Compound & System & Theory & Remark & C Bader charge (ground state) [e] & Bader charge on core-ionised C, counting the hole's positive charge [e] & Bader electrons gained by the adsorbate upon core-hole creation (overestimates the charge transfer) & Range of initial-state C 1s core-level shifts among like atoms (max − min) [eV] \\
\hline
hydroxylated monoclinic HfO2(-111) surface (2.3 terminal OH/nm², 2.3 bridging OH/nm²) & C atom (in C11H19O2; bonded to 4 C; one of 2 alike) of reacted 2,2,6,6-tetramethyl-3,5-heptanedione (enol) (split into C11H19O2 (on Hf) and H (on O)), surface coverage 0.57 nm⁻² & r2SCAN on r2SCAN+rVV10 geometries & other products may be lower & 0.07 & -0.99 & 0.11 & 0.06 \\